Zr3Ir2PdZnAl2 (space group Amm2) by r2SCAN → product of resistivity and electron mean free path along the least favourable axis 42.6 ×10⁻¹⁶ Ω m²
Y6Mg5Sn (space group Cmmm) by r2SCAN → product of resistivity and electron mean free path along the least favourable axis 26.8 ×10⁻¹⁶ Ω m²
FeCo7 (space group Fmmm, no. 69) by r2SCAN → product of resistivity and electron mean free path along the least favourable axis 8.79 ×10⁻¹⁶ Ω m², spin polarization of the current 62 %
Y5IrS4 (space group I4/mmm, no. 139) by r2SCAN → product of resistivity and electron mean free path along the least favourable axis 45.7 ×10⁻¹⁶ Ω m²
Au4InGe (space group C2/m, no. 12) by r2SCAN → product of resistivity and electron mean free path along the least favourable axis 29.7 ×10⁻¹⁶ Ω m²
Ba3GaAlSi2 (space group Imm2) by r2SCAN → product of resistivity and electron mean free path along the least favourable axis 389 ×10⁻¹⁶ Ω m²
Ba2CuSn3 (space group Fmmm) by r2SCAN → product of resistivity and electron mean free path along the least favourable axis 195 ×10⁻¹⁶ Ω m²
La2Ni4AlP3 (space group P-4m2) by r2SCAN → product of resistivity and electron mean free path along the least favourable axis 28.3 ×10⁻¹⁶ Ω m²